Computed values

Compound	Symmetry	System	Theory	Result
(11$\bar{2}$0) CsICl$_{6}$ surface	R$\bar{3}$m	5.0 Å film	HSE06 hybrid DFT	calculated lowest direct band-gap energy E$_{dir}$ 3.090 eV
Ni$_{9}$Al$_{3}$C	P4/mmm	-	OFR2	mean density of states in a window of roughly ±0.4 eV centred on E$_{F}$ 0.609 states/eV per atom